Simulation summary

Crystal  Symmetry  Theory  Maximum zone-centre vibrational frequency of the computational cell [1/cm]
tetragonal ordered Cd0.25Hg0.75Te  I-42m  PET-OMat-S (machine-learned potential)  136.1
tetragonal Fr2K2OCl2  I4/mmm  PET-MAD-S 1.6 (machine-learned potential)  257.9